Simulation summary

Task: estimate the r2SCAN+D3(BJ) result for C2BiO3 (C2/m) (-2.4% biaxial strain in the (100) plane) (remark: without LO-TO splitting).
Answer: maximum zone-center phonon frequency (no LO-TO splitting) 1831 cm-1